Calculated properties

According to ωB97X-D3(BJ), the gas-phase abstraction reaction of Cl atoms with Al(CH₃)₂Cl to give Al(CH₂)(CH₃)Cl and HCl has a molar reaction entropy Δ_rS at T = 298 K and p = 1 bar of 21.0 J/(mol K) and a zero-point energy correction to the reaction enthalpy of -14.7 kJ/mol.
At the r2SCAN+rVV10 on rescaled r2SCAN geometries level, O at a vacancy trap on the Ta sublattice of TaN in P-6m2, no. 187 (O with 2 Ta and 4 N neighbors, including Ta vacancy formation, chemical potentials from gaseous O₂ for O and the pure element for Ta) (remark: not checked against measurements) shows a dissolution energy neglecting zero-point vibrations of 2.78 eV and a solution energy with zero-point vibrational energy (ZPVE) evaluated at the r2SCAN level of 2.85 eV.
At the B2GP-PLYP-D3(BJ)//ωB97X-D3(BJ) level, the gas-phase ion-pair formation e⁻ + GeH2(tBu) → GeH2⁻ + tBu⁺ + e⁻ (remark: not checked against measurements) shows an E_th (thermochemical, 0 K) of 7.55 eV.
According to HISS, hydrogen interstitial close to the amorphous Al₂O₃/amorphous In₃GaZn₂O₈ interface (depth of 3.3 Å in amorphous In₃GaZn₂O₈ from interface 2, 1 O neighbor(s) in charge state +1, 1 In and 1 Zn neighbor(s) in charge state -1) (remark: one site in one model; one charge is only metastable; the glass itself may hold the carrier; the same calculation in HSE06 missed its lab check) has a Fermi level above the amorphous In₃GaZn₂O₈ VBM at which charge states +1 and -1 have equal formation energy of 3.24 eV.
According to r2SCAN+rVV10//rev-vdW-DF2, the reaction CH3N(CH2)CH3* → CH3N(CH)CH3* + H* on Ir(111) (remark: the same calculation in rev-vdW-DF2 missed its lab check) has an E_TS − E_IS, with the adsorbed reactant as initial state of 0.35 eV.
According to r2SCAN+rVV10, SiMe3(NMe2) adsorbed on amorphous Si3N4 with 4.3 NH2 and 4.3 NH per nm² (coverage 0.86 × 10¹⁴ cm⁻², molecular state) (remark: one small patch, and a learned potential made the glass; the surface is metastable, as it has a lower form) has a shortest hydrogen bond donated by surface N-H groups, H···N distance of 2.11 Å and a largest Si-N bond length change, adsorbed minus free molecule of 0.018 Å.
According to r²SCAN, the intrinsic stacking fault (ISF) on (111) in Pd in Fm-3m, no. 225 (ε_∥ = +2% (biaxial, in-plane, tension positive)) (remark: not checked against measurements) has a fault energy per unit area of 181 mJ/m².
At the r2SCAN+rVV10//rev-vdW-DF2 level, surface-bound Al(N(CH₃)₂)Cl₂ on Al₃Ti (110), Al-terminated (remark: the same calculation in rev-vdW-DF2 missed its lab check on binding energies) shows a Gibbs free energy change on adsorption (harmonic) at 200 °C and 10 Pa of -1.19 eV, a Gibbs free energy change on adsorption (harmonic) at 300 °C and 10 Pa of -0.90 eV and a Gibbs free energy change on adsorption (harmonic) at 400 °C and 10 Pa of -0.62 eV.